{"compound": "GdSn2", "space_group": "Cmcm", "method": "r2SCAN", "calculated band gap [eV]": 0.00}
{"compound": "C24H12I4N2", "space_group": "P-1", "method": "r²SCAN+rVV10", "V_zz(N) [×10²¹ V/m²]": -8.77, "EFG asymmetry parameter η at the N site": 0.27, "magnitude of C_Q(N) [MHz]": 4.33, "highest zero-field quadrupole resonance frequency of the N nuclei [MHz]": 3.55}
{"compound": "CrZn3", "space_group": "Cmcm", "method": "r²SCAN+SOC", "magnetocrystalline anisotropy constant [MJ/m³]": 0.073, "magneto-crystalline anisotropy energy E_MCA [meV per magnetic atom]": 0.026}
{"compound": "CrNi6Rh2", "space_group": "C2/m", "method": "r2SCAN", "local magnetic moment on Cr [μ_B]": -2.71, "local magnetic moment on Rh [μ_B]": 0.60}
{"compound": "Ba2Ca3Pt2", "space_group": "C2/m", "method": "r2SCAN", "width of the photon-energy range with hyperbolic dispersion [eV]": 0.00, "mean interband ε″ (800–2500 nm)": 29}
{"compound": "Nb2WS6", "space_group": "C2/m", "method": "r²SCAN+rVV10", "N(E_F) [per eV per atom]": 0.34}
{"compound": "Sc3TaCo4", "space_group": "Pmmm", "method": "r2SCAN", "interband imaginary permittivity ε″ at 3 eV": 18, "interband imaginary permittivity ε″ at 5 eV": 11}
{"compound": "AgGaP2S6", "space_group": "C2", "method": "r²SCAN+rVV10", "shear modulus [GPa]": 18.7, "modulus of elasticity [GPa]": 47.5, "Poisson's ratio": 0.27, "calculated density [g cm⁻³]": 3.49, "bulk modulus (K) [GPa]": 27.4, "universal anisotropy index A^U": 4.8}